First-principles data

hexagonal NbSi2 (P6_222, No. 180), C40 phase, under uniaxial tensile stress along [10-10]; r2SCAN meta-GGA; minimum acoustic wave modulus ρv_min² (15% strain in tension) 8.6 GPa